Computed values

LaNbRuGe2 (I-4m2) by DFT-r2SCAN -> wavelength of the dip in reflectivity 560 nm, reflectance R(λ$_{dip}$) 46 %
BaCd$_{2}$Ge$_{2}$ (No. 139) by DFT-r2SCAN -> wavelength of the dip in reflectivity 600 nm, reflectance R(λ$_{dip}$) 49 %
C$_{2}$Sb$_{2}$Ti$_{3}$V (No. 156) by DFT-r2SCAN -> wavelength of the dip in reflectivity 440 nm, reflectance R(λ$_{dip}$) 38 %
Ba2NiIr (R3m) by r²SCAN+rVV10 -> wavelength of the dip in reflectivity 530 nm, reflectance R(λ$_{dip}$) 41 %
Sr4PtAsO (I4mm) by r²SCAN+rVV10 -> wavelength of the dip in reflectivity 540 nm, reflectance R(λ$_{dip}$) 25 %
ErPd2Sn (Fm-3m) by DFT-r2SCAN -> wavelength of the dip in reflectivity 430 nm, reflectance R(λ$_{dip}$) 23 %
AgRuY$_{4}$ (No. 216) by DFT-r2SCAN -> wavelength of the dip in reflectivity 670 nm, reflectance R(λ$_{dip}$) 51 %
Ba2MgPd4Bi3 (P-4m2) by r²SCAN+rVV10 -> wavelength of the dip in reflectivity 480 nm, reflectance R(λ$_{dip}$) 33 %
Co$_{4}$PdRh (No. 216) by DFT-r2SCAN -> wavelength of the dip in reflectivity 480 nm, reflectance R(λ$_{dip}$) 57 %
Ba2Cu3GaSn4 (P-4m2) by DFT-r2SCAN -> wavelength of the dip in reflectivity 440 nm, reflectance R(λ$_{dip}$) 48 %
As$_{2}$IrNiSr (No. 119) by DFT-r2SCAN -> wavelength of the dip in reflectivity 400 nm, reflectance R(λ$_{dip}$) 33 %
IrYZn (No. 189) by DFT-r2SCAN -> wavelength of the dip in reflectivity 390 nm, reflectance R(λ$_{dip}$) 53 %
BiNi$_{4}$Sb$_{3}$Sr$_{2}$ (No. 115) by DFT-r2SCAN -> wavelength of the dip in reflectivity 460 nm, reflectance R(λ$_{dip}$) 30 %
Sc4Ir3Ag (P4/mmm) by DFT-r2SCAN -> wavelength of the dip in reflectivity 400 nm, reflectance R(λ$_{dip}$) 32 %
Ca$_{2}$PdPt$_{2}$ (No. 71) by DFT-r2SCAN -> wavelength of the dip in reflectivity 510 nm, reflectance R(λ$_{dip}$) 41 %
Pd2PtGa (Fmmm) by DFT-r2SCAN -> wavelength of the dip in reflectivity 690 nm, reflectance R(λ$_{dip}$) 57 %
Ge$_{4}$La$_{3}$Rh$_{4}$ (No. 71) by DFT-r2SCAN -> wavelength of the dip in reflectivity 570 nm, reflectance R(λ$_{dip}$) 42 %
YZrRu (P-62m) by DFT-r2SCAN -> wavelength of the dip in reflectivity 690 nm, reflectance R(λ$_{dip}$) 51 %
Mg$_{14}$ScY (No. 123) by DFT-r2SCAN -> wavelength of the dip in reflectivity 480 nm, reflectance R(λ$_{dip}$) 70 %
GeLaNRh (No. 129) by DFT-r2SCAN -> wavelength of the dip in reflectivity 650 nm, reflectance R(λ$_{dip}$) 28 %
Ir$_{8}$W (No. 139) by DFT-r2SCAN -> wavelength of the dip in reflectivity 720 nm, reflectance R(λ$_{dip}$) 67 %
BaH$_{4}$Pd (No. 63) by DFT-r2SCAN -> wavelength of the dip in reflectivity 420 nm, reflectance R(λ$_{dip}$) 13 %
BaGaPt$_{2}$ (No. 194) by DFT-r2SCAN -> wavelength of the dip in reflectivity 440 nm, reflectance R(λ$_{dip}$) 37 %
AuLa$_{2}$Pd$_{3}$ (No. 69) by DFT-r2SCAN -> wavelength of the dip in reflectivity 730 nm, reflectance R(λ$_{dip}$) 45 %
SrMg2 (Fd-3m) by DFT-r2SCAN -> wavelength of the dip in reflectivity 440 nm, reflectance R(λ$_{dip}$) 48 %
AsGe$_{2}$Sc$_{6}$Te$_{3}$ (No. 12) by DFT-r2SCAN -> wavelength of the dip in reflectivity 510 nm, reflectance R(λ$_{dip}$) 36 %
Ca$_{2}$CuSn$_{3}$ (No. 25) by DFT-r2SCAN -> wavelength of the dip in reflectivity 460 nm, reflectance R(λ$_{dip}$) 47 %
CaCu5-type LaCu5 (P6/mmm) by DFT-r2SCAN -> wavelength of the dip in reflectivity 470 nm, reflectance R(λ$_{dip}$) 45 %
ZnPd2PtO6 (Cmmm) by DFT-r2SCAN -> wavelength of the dip in reflectivity 740 nm, reflectance R(λ$_{dip}$) 41 %
SrAgIn2 (Cmcm) by DFT-r2SCAN -> wavelength of the dip in reflectivity 490 nm, reflectance R(λ$_{dip}$) 58 %
FeMnSi (No. 156) by DFT-r2SCAN -> wavelength of the dip in reflectivity 650 nm, reflectance R(λ$_{dip}$) 50 %
Al$_{3}$Ca$_{2}$Ge (No. 166) by DFT-r2SCAN -> wavelength of the dip in reflectivity 460 nm, reflectance R(λ$_{dip}$) 54 %